aqueous [Fe(H2NSO3)(H2O)5]²⁺, octahedral, sextet, ligand bound by 1 sulfuryl O; ligand, in any protonation state: sulfamate by B3LYP-D4/C-PCM with 12 explicit outer waters → mean bond length from Fe to the ligand's sulfuryl O 2.020 Å, mean bond length ⟨Fe–Ow⟩ 2.045 angstrom, number of hydrogen bonds accepted from the solute by outer-shell water molecules 10, number of H-bonds accepted by the solute from the outer waters 3